Task: estimate the optB88-vdW//r2SCAN+rVV10 result for the reaction [C4H7O2]* + Ru(tmm)(CO)3 → [C4H7O2]Ru(tmm)(CO)2* + CO (Ru(tmm)(CO)3 = tricarbonyl(trimethylenemethane)ruthenium) at a full inhibitor layer of butanoic acid (bound by nPrCOOH → C4H7O2* + ½ H2; 5.6 per nm²) on bare TiN(100) (1.78 nm² cell) (remark: not checked against measurements; from a constrained structure, not a true saddle; its electronic state is in doubt).
Answer: Ea from the adsorbed state 7.53 eV

Q: What does optB88-vdW//r2SCAN+rVV10 give for the reaction F* + MoOCl4 → Cl* + MoOFCl3 on fluorine-functionalized amorphous SiO2 at a coverage of 4.1 F/nm² (1.45 nm² cell) (remark: r2SCAN+rVV10 missed its lab check on barriers; a higher saddle may lie on the way; one patch of a glass that a learned potential made; the slab has a lower form)?
A: The Ea from the adsorbed state is 1.36 eV and the ETS relative to the separated reactants is 0.50 eV.

Task: estimate the transition-state theory on HSE06-D3(BJ)//r2SCAN+rVV10 result for the reaction Co(C5H5)* + H2 → CoH* + CpH on amorphous Si3N4 with 4.3 NH2 and 4.3 NH per nm², carrying the product of N-H* + CoCp2 → N-Co(C5H5)* + CpH (1.16 nm² cell, gas at 10 Pa) (remark: not checked against measurements; its edge-sharing tetrahedra may be unusually reactive; one patch of a glass that a learned potential made; the precursor's own reaction is doubtful; the reference surface relaxed to a lower form; the slab has a lower form).
Answer: log10 of the back-reaction rate constant in s⁻¹ at 250 °C 11.9, Arrhenius activation energy of the gaseous product's desorption step, 250 °C 0.73 eV, log10 of the desorption rate constant of the gaseous product in s⁻¹ at 250 °C 10.2 and log10 of the reactive uptake coefficient at 250 °C -10.4

Task: estimate the transition-state theory on optB88-vdW//r2SCAN+rVV10 result for HfCl4 adsorbed on a full inhibitor layer of (dimethylamino)trimethylsilane (bound by SiMe3(NMe2) → SiC5H14N* + ½ H2; 2.0 per nm²) on clean Rh(111) surface (0.99 nm² cell) (remark: not checked against measurements; it binds more strongly between the inhibitors; its electronic state is in doubt; r2SCAN+rVV10's magnetism here may be an artefact; with estimated vibrations).
Answer: Arrhenius parameter Ea of molecular desorption at 250 °C 0.75 eV, 150 °C rate constant for desorption as the intact molecule, as log10(k/s⁻¹) 7.5, 250 °C rate constant for desorption as the intact molecule, as log10(k/s⁻¹) 9.3 and 350 °C rate constant for desorption as the intact molecule, as log10(k/s⁻¹) 10.4